{"compound": "PTO", "space_group": "P4mm", "method": "MACE-MPA-0+D3(BJ) (machine-learned potential)", "total energy with respect to the Pm-3m structure [meV per atom]": -17.92}
{"compound": "SZO", "space_group": "Cmcm", "method": "DFT (r2SCAN)", "remark": "doubtful: it includes the strain energy of another functional's geometry", "total energy with respect to the Pm-3m structure [meV per atom]": -43.01}
{"compound": "yttrium orthoaluminate", "space_group": "R-3c", "method": "DFT (LDA)", "remark": "doubtful: it includes the strain energy of another functional's geometry", "total energy with respect to the Pm-3m structure [meV per atom]": -103.2}
{"compound": "PZO", "space_group": "P4mm", "method": "DFT-PBEsol", "remark": "doubtful: it includes the strain energy of another functional's geometry", "total energy with respect to the Pm-3m structure [meV per atom]": -39.94}
{"compound": "rhombohedral BaTiO3", "space_group": "R3m", "method": "DFT (r2SCAN)", "total energy with respect to the Pm-3m structure [meV per atom]": -8.88}
{"compound": "silicon", "space_group": "Cmcm", "method": "optB88-vdW", "total energy with respect to the Pm-3m structure [meV per atom]": 3.02}
{"compound": "PbHfO3", "space_group": "P4mm", "method": "MACE-MPA-0 (machine-learned potential)", "total energy with respect to the Pm-3m structure [meV per atom]": -22.30}
{"compound": "calcium stannate", "space_group": "Amm2", "method": "DFT (r2SCAN)", "total energy with respect to the Pm-3m structure [meV per atom]": -13.61}
{"compound": "cubic barium zirconate", "space_group": "Pm-3m", "system": "initialized in the R3m phase", "method": "WC", "remark": "doubtful: it includes the strain energy of another functional's geometry", "total energy with respect to the Pm-3m structure [meV per atom]": 2.58}
{"compound": "SrTiO3", "space_group": "P4mm", "method": "PBEsol+U", "total energy with respect to the Pm-3m structure [meV per atom]": 0.00}
{"compound": "strontium stannate", "space_group": "Imma", "method": "r2SCAN+D3(BJ)", "remark": "doubtful: it includes the strain energy of another functional's geometry", "total energy with respect to the Pm-3m structure [meV per atom]": -32.07}
{"compound": "rhombohedral sodium niobate", "space_group": "R3c", "method": "MACE-MPA-0 (machine-learned potential)", "total energy with respect to the Pm-3m structure [meV per atom]": -30.69}
{"compound": "rhombohedral antimony", "system": "initialized in the R-3m phase", "method": "PET-MAD-S 1.6 (machine-learned potential)", "remark": "doubtful: it includes the strain energy of another functional's geometry", "total energy with respect to the Pm-3m structure [meV per atom]": -44.83}
{"compound": "As", "space_group": "C2/m", "method": "PET-OMat-S (machine-learned potential)", "remark": "doubtful: it includes the strain energy of another functional's geometry", "total energy with respect to the Pm-3m structure [meV per atom]": 0.91}
{"compound": "lanthanum gallate", "space_group": "I4/mcm", "method": "SevenNet-l3i5 (machine-learned potential)", "total energy with respect to the Pm-3m structure [meV per atom]": -46.67}